{"compound": "P6/mmm LaZn5(0001) on R-3c LaAlO3(0001)", "method": "r2SCAN+rVV10", "remark": "this method failed a lab check: work of separation", "work of separation (WoS) [J m⁻²]": 1.19}
{"compound": "tetragonal Li2CN2(213) on trigonal La2O3(0001)", "method": "r2SCAN+rVV10 with HSE06 band edges", "ΔE_v (Li2CN2 relative to La2O3) [eV]": 0.720, "ΔE_c (Li2CN2 relative to La2O3) [eV]": 0.364}
{"compound": "Be2Sn2SbP3", "space_group": "C2", "method": "DFT-HSE06", "HSE06 Fermi surface complexity factor for electrons": 2.4, "HSE06 electron effective mass along the lightest direction [m_e]": 0.27, "largest principal electron effective mass (HSE06) [m_e]": 2.83, "minimum vertical separation between the two lowest conduction bands near the CBM (HSE06) [eV]": 0.12, "assured N_v*K* for electrons (HSE06)": 2.4, "assured electron DOS mass m_de calculated with the HSE06 hybrid functional [m_e]": 0.74}
{"compound": "orthorhombic Y3Ge5(001) on a monoclinic Sc2Si2O7(110) substrate", "method": "r2SCAN+rVV10", "remark": "this method failed a lab check: work of separation", "work of separation (WoS) [J m⁻²]": 0.653}
{"compound": "Rh7Ir5", "space_group": "Cmmm", "method": "DFT-r2SCAN", "density [g/cm^3]": 16.72, "energy above the convex hull of competing phases [meV per atom]": 4, "atomization energy per atom [eV/atom]": 6.16, "N(E_F) [per eV per atom]": 1.10}
{"compound": "fcc Ni(100) on a NaCl-type PaN(100) substrate", "method": "r2SCAN+rVV10", "work of separation (WoS) [J m⁻²]": 3.78, "shortest interatomic distance across the interface [Å]": 2.69, "work function of Ni minus that of PaN [eV]": 2.33}
{"compound": "junction between BiScO3 and Sr0.5Ca0.5TiO3 on a (001) AgNbO3 substrate", "method": "a dielectric-dependent hybrid with spin–orbit coupling", "remark": "this method failed a lab check: barrier for electrons", "ΔE_c (Sr0.5Ca0.5TiO3 relative to BiScO3) [eV]": -0.743}
{"compound": "Yb/BP(001)", "method": "r2SCAN with HSE06 band edges", "remark": "this method failed a lab check: a barrier's change between two contacts on one III–V crystal; this method failed a lab check: a barrier's change between two nitrides or other such compounds on Si or Ge", "n-SBH [eV]": 0.770, "p-SBH [eV]": 1.18}
{"compound": "Zn8TeSe7", "space_group": "P-4m2", "system": "carriers: electrons", "method": "HSE06 with spin-orbit coupling where it matters, over all directions", "electron effective mass [m_e]": 0.14}
{"compound": "β-Mg2Si(110) on a TiO2(110) [P42/mnm] substrate", "method": "r2SCAN+rVV10", "work of separation (WoS) [J m⁻²]": 1.71, "shortest interatomic distance across the interface [Å]": 2.05, "interface dipole potential [eV]": -0.812}
{"compound": "PtTeSe on Mo0.25W0.75S2", "method": "r2SCAN+rVV10 with HSE06 band edges", "remark": "this method failed a lab check: barrier for holes", "ΔE_v (Mo0.25W0.75S2 relative to PtTeSe) [eV]": -0.331}
{"compound": "I4/mmm WSi2(110) on Fddd TiGe2(010)", "method": "r2SCAN+rVV10", "work of separation (WoS) [J m⁻²]": 2.50, "shortest interatomic distance across the interface [Å]": 2.46, "work function of WSi2 minus that of TiGe2 [eV]": -0.318}
{"compound": "cubic Ge(100) on an orthorhombic LaOS(201) substrate", "method": "r2SCAN+rVV10", "work of separation (WoS) [J m⁻²]": 1.24, "shortest interatomic distance across the interface [Å]": 1.89, "interface dipole potential [eV]": 1.16}
{"compound": "WSTe on SnSb2Te4", "method": "r2SCAN+rVV10 with HSE06 band edges", "ΔE_c (WSTe relative to SnSb2Te4) [eV]": 1.35}
{"compound": "orthorhombic LaOS(201) on cubic AgBr(100)", "method": "r2SCAN+rVV10 with HSE06 band edges", "ΔE_v (LaOS relative to AgBr) [eV]": 1.20, "ΔE_c (LaOS relative to AgBr) [eV]": 1.77}
{"compound": "tetragonal Sr2ZnN2(001) on rhombohedral Sb2Te3(0001)", "method": "r2SCAN+rVV10 with HSE06 band edges", "ΔE_v (Sr2ZnN2 relative to Sb2Te3) [eV]": 0.171, "ΔE_c (Sr2ZnN2 relative to Sb2Te3) [eV]": 1.58}